{"compound": "Si substituting for Co at the coincidence interface of Si-terminated CoSi2(111) with bcc Ta(110)", "system": "one antisite defect in every 1.22 nm², 5:8 surface cells coincident, 24.7° twist, Ta lattice strained by 0.5% and -1.5%", "method": "RPBE", "remark": "the same calculation in r2SCAN missed its lab check; an idealized interface, with no sites tried inside the Ta; the conductor would break within itself first", "Rice–Wang change in W_sep per antisite atom for the antisite on the Ta-side fracture surface (negative if embrittling) [eV]": -0.75}
{"compound": "Si substituting for Co at the coincidence interface of B20 CoSi(001) with Ti(0001)", "system": "one antisite defect in every 1.15 nm², 6:15 surface cells coincident, 0° twist, Ti lattice strained by 3.4% and -0.5%", "method": "GGA-PBEsol", "remark": "the same calculation in r2SCAN missed its lab check; an idealized interface, with no sites tried inside the Ti; the partner has distorted; a lower, rearranged form isn't counted; the interface was relaxed in a higher electronic state; the conductor would break within itself first", "work-of-separation change per antisite atom, Rice–Wang, CoSi fracture surface (embrittling if negative) [eV]": -0.51}
{"compound": "Al_Ni substitution at the CSL Σ7 (321)[-111] symmetric tilt boundary in NiAl (CsCl structure)", "system": "one antisite atom per 0.92 nm²", "method": "RPBE", "remark": "not checked against measurements", "Rice-Wang Δ(2γ_int) per antisite atom, negative if embrittling, for the as-cleaved site of the antisite atom [eV]": -0.32}
{"compound": "Si substituting for Ti at the metastable form of the coincidence interface of C54 TiSi2(001) with N-terminated TiN(111)", "system": "one antisite per 1.38 nm² of interface, 7:19 surface-cell match, rotation angle 4.2°, TiN under -3.1% and -3.6% in-plane strain, a shortest, c longest", "method": "r²SCAN", "remark": "this method missed its lab check; an idealized interface, with no sites tried inside the TiN; the clean interface may be only metastable; the fracture surfaces are metastable; the host has moments that may be an artifact; the conductor would break within itself first", "work-of-separation change per antisite atom, Rice–Wang, TiSi2 fracture surface (embrittling if negative) [eV]": -1.92, "change in work of separation normalised per unit area, antisite on the TiSi2 fracture surface [J m-2]": -0.22}
{"compound": "Mo-site Si at the commensurate tetragonal MoSi2(110)/TiN(111) heterointerface, N-terminated on the TiN side", "system": "single antisite per 0.71 nm², domain-matched 4:9 in surface cells, rotated 0.1°, residual strain of 0.9% and 0.6% in the TiN", "method": "r²SCAN", "remark": "this method missed its lab check; an idealized interface, with no sites tried inside the TiN; the fracture surfaces are metastable", "work-of-separation change per antisite atom, Rice–Wang, TiN fracture surface (embrittling if negative) [eV]": -1.96, "change in work of separation normalised per unit area, antisite on the TiN fracture surface [J m-2]": -0.44}
{"compound": "Cu substituting for Al at the metastable form of the coincidence interface of Al-terminated θ-CuAl2(001) with Ta-terminated WC-type TaN(0001)", "system": "one antisite atom per 1.08 nm², matched at 3:15 surface cells, rotated by 15°, TaN strained by 0.1% and -3.7%", "method": "RPBE", "remark": "the same calculation in r2SCAN missed its lab check; an idealized interface, with no sites tried inside the TaN; the clean interface may be only metastable; the conductor would break within itself first; the fracture surfaces are metastable", "work-of-separation change per antisite atom, Rice–Wang, CuAl2 fracture surface (embrittling if negative) [eV]": -0.75}
{"compound": "Ni substituting for Si at the coincidence interface of Pnma NiSi(010) with two sheets of graphene", "system": "Γ_antisite = 1/(1.13 nm²), surface cells 4:21, twist θ = 12.6°, graphene strain ε = 2.4% and 1%", "method": "r2SCAN+rVV10", "remark": "the same calculation in r2SCAN missed its lab check; an idealized interface, with no sites tried inside the graphene", "work-of-separation change per antisite atom, Rice–Wang, NiSi fracture surface (embrittling if negative) [eV]": 0.03, "change in work of separation normalised per unit area, antisite on the NiSi fracture surface [J m-2]": 0.00}
{"compound": "Si substituting for Co at the coincidence interface of B20 CoSi(001) with TiN(001)", "system": "one antisite atom per 0.77 nm², matched at 4:9 surface cells, rotated by 0°, TiN strained by -2.4% and -2.4%", "method": "GGA-PBEsol", "remark": "the same calculation in r2SCAN missed its lab check; an idealized interface, with no sites tried inside the TiN; the interface was relaxed in a higher electronic state", "work-of-separation change per antisite atom, Rice–Wang, TiN fracture surface (embrittling if negative) [eV]": 0.84}
{"compound": "aluminum on Ru sites in the RuAl(110) / N-terminated TiN(111) coincidence interface", "system": "single antisite per 1.64 nm², domain-matched 13:21 in surface cells, rotated 11.3°, residual strain of 1.7% and -1.2% in the TiN", "method": "r²SCAN", "remark": "this method missed its lab check; an idealized interface, with no sites tried inside the TiN; the host has moments that may be an artifact", "work-of-separation change per antisite atom, Rice–Wang, RuAl fracture surface (embrittling if negative) [eV]": 0.25, "change in work of separation normalised per unit area, antisite on the RuAl fracture surface [J m-2]": 0.02}
{"compound": "W substituting for Si at the (211) twin boundary in C11b WSi2", "system": "one antisite atom per 0.85 nm²", "method": "RPBE", "remark": "not checked against measurements", "Rice-Wang Δ(2γ_int) per antisite atom, negative if embrittling, for the as-cleaved site of the antisite atom [eV]": 0.67}
{"compound": "Si substituting for Ni at the metastable form of the coincidence interface of Si-terminated NiSi2(111) with O-terminated α-quartz SiO2(0001)", "system": "one antisite atom per 0.88 nm², matched at 7:4 surface cells, rotated by 19.1°, SiO2 strained by 2.4% and 2.4%", "method": "r²SCAN", "remark": "this method missed its lab check; an idealized interface, with no sites tried inside the SiO2; the partner has distorted; the clean interface may be only metastable; the fracture surfaces are metastable; the conductor would break within itself first; the bare oxygen-rich face may have a lower form", "work-of-separation change per antisite atom, Rice–Wang, NiSi2 fracture surface (embrittling if negative) [eV]": -0.96, "change in work of separation normalised per unit area, antisite on the NiSi2 fracture surface [J m-2]": -0.17}
{"compound": "W-site Si at the commensurate tetragonal WSi2(110)/TiN(111) heterointerface, Ti-terminated on the TiN side", "system": "single antisite per 0.71 nm², domain-matched 4:9 in surface cells, rotated 0.2°, residual strain of 1.2% and 0.4% in the TiN", "method": "RPBE", "remark": "the same calculation in r2SCAN missed its lab check; an idealized interface, with no sites tried inside the TiN; the conductor would break within itself first", "work-of-separation change per antisite atom, Rice–Wang, TiN fracture surface (embrittling if negative) [eV]": -0.63}